First-principles data

Crystal, Space group, Method, Remark, Energy of mixing from Ta2O5 and Nb2O5 in the Cmmm structure [meV/atom]
TaNbO5, C2/m, r2SCAN, doubtful: it includes the strain energy of another functional's geometry, -0.262
ordered Ta₀.₅Nb₁.₅O₅, Cm, PBE, doubtful: it includes the strain energy of another functional's geometry, -0.459
ordered Ta₁.₅Nb₀.₅O₅, Cm, PBE, doubtful: it includes the strain energy of another functional's geometry, -0.394